At the r²SCAN level, the (001) surface of BaV3O8 (space group P21/m) shows a specific surface energy of 0.5 J/m^2.